amorphous In-Ga-Zn oxide (In:Ga:Zn = 2:1:3), O atom (bonded to 2 In, 1 Ga and 1 Zn at 1.85 to 2.43 Å), defect-free, quenched sample 2 | r2SCAN meta-GGA (remark: such values missed their lab check; a learned potential made the glass) | ¹⁷O quadrupole coupling C_Q (eQV_zz/h) 2.46 MHz | electric-field-gradient (EFG) asymmetry η 0.28
F-covered Si(100)-p(2×1) with all dimers doubly occupied (one F per dimer Si), C atom (in C2H4O2; bonded to 2 O and C, and to Si of the surface) of reacted acetic acid (inserted into a surface Si-Si bond), coverage = 0.85/nm2 | PBEsol ΔSCF on r2SCAN+rVV10 geometries (remark: other products may be lower) | C 1s BE (vs. E_vac of the adsorbate-free surface, one-point calibration to experiment) 293.42 eV